Calculated properties

Compound, System, Method, Remark, Result
Si dangling bond (backed by two Si and one O) near the interface of SiO2 on Si(001) (model 3), "0.7 Å into the Si from interface 2, total charge 0, reaction: Si• + H2O → Si-OH + H", r2SCAN+rVV10, "one path at one site in one model; the released atom ends up bonded, not free; an end point may not be fully relaxed; not checked against measurements", "initial-state energy, EIS, with the lone neutral dangling bond and H2O in the gas phase as the energy zero 0.63 eV; ETS relative to neutral DB + H2O(g) 0.69 eV; energy of the final state with respect to the neutral dangling bond plus free H2O -0.35 eV"
a Si dangling bond (backed by two N and one O) near the interface of Si4O5N2 on Si(001), "1.9 Å into the amorphous Si4O5N2 from interface 1, total charge 0, reaction: Si• + H2O → Si-OH + H", r²SCAN, one path at one site in one model; an end point may not be fully relaxed; the path dips below its start; not checked against measurements, "initial-state energy, EIS, with the lone neutral dangling bond and H2O in the gas phase as the energy zero -0.43 eV"
"near-interfacial As-centered dangling bond (back-bond atoms: 2 Ga) in Al2O3-covered, As-terminated GaAs(001)", "0.7 Å into the GaAs from interface 1, the upper As-terminated (001) face of GaAs against Al2O3, total charge 0, reaction: among the atoms of As• + H2O, a step that breaks O-H and forms As-H and Al-O", r²SCAN, one path at one site in one model; the reactants have a lower arrangement; not checked against measurements, "initial-state energy, EIS, with the lone neutral dangling bond and H2O in the gas phase as the energy zero -0.81 eV"
a Ga dangling bond (backed by three N) near the interface of SiO2 on the polar faces of GaN, "0.7 Å into the GaN from interface 1, the Ga face, (0001), of GaN against SiO2, total charge 0, reaction: Ga• + H2O → Ga-OH + H", r²SCAN, "one path at one site in one model; the released atom ends up bonded, not free; not checked against measurements", "initial-state energy, EIS, with the lone neutral dangling bond and H2O in the gas phase as the energy zero -1.48 eV"